Compound, Space group, Case, Theory, Result
CaMnAl6, P4/mmm, -, LDA, elastic tensor component C33 111.1 GPa; elastic tensor component C44 50.60 GPa; highest spin magnetic moment among all atomic sites 1.978 μ_B; magnetocrystalline anisotropy per atom (positive favours an easy axis over an easy plane) -0.012 meV/atom; magneto-crystalline anisotropy energy (MAE) per volume (positive values favour an easy axis) -0.109 MJ/m³; atomic orbital magnetic moment (most magnetic element) 0.037 μ_B
CaCuZnGe2 (calcium copper zinc germanide), I-4m2, -, r²SCAN, elastic tensor component C33 166.5 GPa; elastic tensor component C44 49.01 GPa; Poisson's ratio νH in the Hill approximation 0.241; aggregate compressional wave velocity VP 4.981 km/s; polycrystalline transverse sound velocity 2.909 km/s; θD^el 366.6 K
Co2AgGe4 (cobalt silver germanide), R-3m, -, PBEsol, elastic tensor component C33 234.0 GPa; elastic tensor component C44 43.72 GPa; Poisson's ratio νH in the Hill approximation 0.330; aggregate compressional wave velocity VP 4.753 km/s; polycrystalline transverse sound velocity 2.396 km/s; θD^el 322.0 K
intermetallic NaLi2LaBi2, P-3m1, -, PBEsol, elastic tensor component C33 63.36 GPa; elastic tensor component C44 31.95 GPa; Poisson's ratio νH in the Hill approximation 0.189; aggregate compressional wave velocity VP 3.439 km/s; polycrystalline transverse sound velocity 2.129 km/s; θD^el 238.3 K
intermetallic ZrRhAl5, P4/mmm, -, r²SCAN, elastic tensor component C33 251.7 GPa; elastic tensor component C44 76.56 GPa; Poisson's ratio νH in the Hill approximation 0.233; aggregate compressional wave velocity VP 7.045 km/s; polycrystalline transverse sound velocity 4.159 km/s; θD^el 535.5 K
PtPdTe3Se, P3m1, -, r²SCAN, elastic tensor component C33 40.49 GPa; elastic tensor component C44 17.08 GPa; Poisson's ratio νH in the Hill approximation 0.280; aggregate compressional wave velocity VP 3.063 km/s; polycrystalline transverse sound velocity 1.693 km/s; θD^el 194.3 K
ordered Hf0.5Ti0.5PdGe2, P4mm, on the lattice of HfTiNi2Ge4, HSE06, elastic tensor component C33 285.6 GPa; elastic tensor component C44 91.98 GPa; Poisson's ratio νH in the Hill approximation 0.304; aggregate compressional wave velocity VP 5.427 km/s; polycrystalline transverse sound velocity 2.881 km/s; θD^el 387.6 K
silicon phosphide, R3m, -, rVV10, elastic tensor component C33 36.50 GPa; elastic tensor component C44 10.71 GPa; Poisson's ratio νH in the Hill approximation 0.223